First-principles data

formula	symmetry	functional	total magnetic moment per atom [μ_B/atom]
(CH$_{4}$)$_{8}$(CS$_{2}$)	P1, no. 1	r2SCAN+rVV10	0.00
NaO$_{2}$	Cmcm, no. 63	r²SCAN	0.00